Calculated properties

crystal  system  theory  remark  adsorption energy of the intact molecule, negative when bound [eV]
a-SiO2 (4.1 OH/nm²)  tris(acetylacetonato)ruthenium adsorbed on a full inhibitor layer of (dimethylamino)trimethylsilane (bound by SiMe3(NMe2) + H* → SiC3H9* + C2H7N; 2.8 per nm²), 1.45 nm² supercell  optB88-vdW//r²SCAN+rVV10  not checked against measurements; crowded by its periodic images; one patch of a glass that a learned potential made; the slab has a lower form  -1.24
bare Ru(0001)  methoxo(methyl)bis(methylcyclopentadienyl)hafnium adsorbed on a full inhibitor layer of 3-hexyne (bound by hexyne → C6H9* + ½ H2; 3.2 per nm²), less one molecule per cell,, 1.57 nm² cell  optB88-vdW//r²SCAN+rVV10  not checked against measurements  -0.81
bare W(110)  bis(cyclopentadienyl)dihydridomolybdenum adsorbed on a full inhibitor layer of butanethiol (bound by BuSH → C4H9* + S* + ½ H2; 2.7 per nm²), less one molecule per cell,, 1.48 nm² cell  optB88-vdW//r²SCAN+rVV10  not checked against measurements  -2.54